Within hybrid DFT (HSE06), Zr5NbC5 [C2/m] is found to have a density of states within about 0.4 eV of the Fermi level of 0.258 states/eV per atom.
CoNi4Au3 [Cmmm] was studied in hybrid DFT (HSE06) (remark: doubtful: the cell isn't fully relaxed), where its formation energy equals -0.07 eV per atom.